AsOs3P5(011) surface (Pmn2_1, No. 31) / r2SCAN+rVV10 (remark: may be polar) / surface energy σ: 2.32 J/m²
Mn-Ga-Al compound Mn4GaAl5 (C2/m, No. 12) / DFT-r2SCAN / crystallographic density D_x: 4.66 g/cm3 / decomposition energy (negative if stable): 67 meV per atom / atomisation energy per atom: 3.58 eV per atom / N(E_F): 0.42 per eV per atom
lithium manganese oxide (Li3Mn3O8) (Pmna, No. 53) / DFT-r2SCAN / formation energy per atom: -2.06 eV per atom
Li7Zr4N7 (P3m1) / DFT-HSE06 / calculated energy gap: 1.21 eV
barium gadolinium oxide (BaGd2O4) (Pnma, No. 62), interstitial hydrogen / DFT-r2SCAN / ΔV on adding one H atom: 4.9 Å³ / change in total magnetic moment of the cell on adding one H atom: 0.05 Bohr magnetons
magnesium zinc aluminum oxide (MgZnAl4O8) (R-3m, No. 166) / an optimally tuned hybrid with spin-orbit coupling / calculated energy gap: 8.09 eV
CuIn3P2S2 (P-4m2, No. 115) / DFT-HSE06 / calculated energy gap: 1.02 eV
lithium copper aluminum sulfide (Li3Cu2Al5S10) (P2_1, No. 4) / DFT-r2SCAN / mean atomic volume: 19.1 A^3/atom
Al4O12Si3 (I-42d, No. 122) / DFT-r2SCAN / net magnetic moment μ: 0.00 μ_B/atom
sodium scandium tin oxide (NaSc2SnO2) (P-3m1, No. 164), (0001) surface plane / DFT-r2SCAN / workfunction: 3.21 eV
Cu9O10 (P-1, No. 2) / r2SCAN+U+rVV10 / B_0: 112 GPa
scandium mercury boride (Sc5Hg4B8) (P-3m1, No. 164), (0001) surface plane / DFT-r2SCAN / workfunction: 4.43 eV